Compound & Symmetry & Method & Remark & Density of states within about 0.2 eV of the Fermi level [states/eV per atom] \\
\hline
aluminum antimonide & #8 & DFT-PBEsol & doubtful & 0.312 \\